At the HSE06 level, the (110) facet of Fe2Ni3Cu in P4/mmm, tetragonal (7.0 Å film) shows a computed energy gap of 0.00 eV.
At the MACE-MPA-0+D3(BJ) (machine-learned potential) level, K2PtI4 in P4/mmm, tetragonal shows a formation energy from the elements of -1.14 eV per atom.
At the LDA level, substitutional gold on the platinum site (Au_Pt) in Zr2PtSi2 in P4/mbm, tetragonal (1 in 6) shows a DOS within ~0.4 eV of E_F of 0.443 states/eV per atom.
At the r²SCAN level, substitutional aluminum on the indium site (Al_In) in InGaSb2 in Pmc21, orthorhombic (1 in 8) shows a ΔE_sub of -0.06 eV.
According to r²SCAN, substitutional silver on the bismuth site (Ag_Bi) in Pt5GaBi in P4/mmm, tetragonal (1 in 4) has a lattice constant a of 3.933 Å, a lattice parameter c of 7.814 Å, a mean distance between the dopant and its 8 nearest neighbours of 2.786 Å and an atomic volume change ΔΩ/Ω_0 of -1.106 %.
According to r²SCAN, substitutional arsenic on the antimony site (As_Sb) (next to 3 Al and 1 Ga) in Ga5Al3Sb8 in Cmm2, orthorhombic (1 in 16) has a ΔE_sub of -0.46 eV.
At the rev-vdW-DF2 level, a 2D slab of Sn2InSbTe5 in P21, monoclinic (2 layers) shows a computed smallest valence-to-conduction band gap at the same k-point of 0.803 eV.
According to vdW-DF3-opt2, the (10-10) facet of Zr2RuGa3 in P63/mmc, hexagonal (13.5 Å film) has a work function Φ of 3.91 eV.
According to r²SCAN, the neutral iridium vacancy (V_Ir) in La2RuIrP2O2 in P-4m2, tetragonal (32-atom cell) has a DOS within ~0.4 eV of E_F of 0.160 states/eV per atom.
According to r2SCAN+SOC, the (11-20) surface of SrCu in R-3m (8.5 Å film) (remark: doubtful) has a DOS within ~0.2 eV of E_F of 0.481 states/eV per atom.
According to HISS, the (010) facet of CrAu8Ag2 in P-1, triclinic (9.8 Å film) (remark: not the ground state; doubtful: it includes the strain energy of another functional's geometry) has an E_surf of 1.08 J m-2.
At the r²SCAN level, the (010) facet of rubidium superoxide in C2/c, monoclinic (9.0 Å film) shows a mean distance to the closest neighbouring atom of 1.820 Å, a slab thickness between the outermost nuclei of 7.734 Å and a shortest interatomic distance d_min of 1.320 Å.
According to OFR2, BaSrCaRuO6 in F-43m, cubic (remark: not the ground state) has a magnetization M of 0.20 μ_B/atom.
According to PBEsol, BaCaZn in I4mm has a lowest optical-branch frequency at the BZ center (negative for an imaginary mode) of 77.88 cm^-1.
At the LDA level, the (11-20) facet of BaCaCu2Si2 in P-3m1, trigonal (8.2 Å film) shows a computed energy gap of 0.00 eV.
According to r²SCAN, Ba3NbFe2O9 in P-3m1, trigonal has a lattice constant a of 5.678 Å and a lattice parameter c of 6.973 Å.
At the r²SCAN level, a neutral Ta vacancy (next to 2 Ti) in TiTa5Pt2 in P-4m2 (32-atom cell) shows a maximum change in position of a host atom of 0.161 Å.
At the r²SCAN level, substitutional lead on the gallium site (Pb_Ga) in Mg4RhGa in I4/mcm, tetragonal (1 in 4) shows a DOS within ~0.4 eV of E_F of 0.351 states/eV per atom.
At the r²SCAN level, substitutional tellurium on the phosphorus site (Te_P) (8-fold site) in Zr3Pd4P4 in Immm, orthorhombic (1 in 12) shows a lattice constant a of 3.657 Å, a b-axis lattice constant of 7.585 Å, a lattice parameter c of 13.03 Å, a mean distance between the dopant and its 2 nearest neighbours of 2.614 Å and an atomic volume change ΔΩ/Ω_0 of 2.606 %.
According to PBEsol, Zr7TiO4 in P3m1, trigonal has a formation energy from the elements of -1.85 eV per atom.
At the HSE12s level, the neutral titanium vacancy (V_Ti) (site 1 of 4) in Ti4WAl2C3 in R3m, rhombohedral (40-atom cell) shows a DOS within ~0.4 eV of E_F of 0.268 states/eV per atom.
At the PET-OMat-S (machine-learned potential) level, CePd2Al7In in Cm, monoclinic shows a Hill-averaged shear modulus G_H of 40.98 GPa, a Hill-averaged Young's modulus of 106.1 GPa, a highest zone-center phonon frequency of the computed cell of 339.9 cm^-1, an alloy formation enthalpy from the C2/m parent compounds CePd2Al8 and CePd2In8 of 29.16 meV per atom, a Poisson's ratio (Voigt–Reuss–Hill average) of 0.295 and a longitudinal sound velocity v_l (polycrystalline) of 5.140 km s⁻¹.
According to SevenNet-0 (machine-learned potential), BiSbO3 in P21, monoclinic has a Debye characteristic temperature from elastic data of 182.5 K.
At the HISS level, the (100) surface of Ti6RhCu in I4/mmm (8.5 Å film) shows a computed energy gap of 0.00 eV.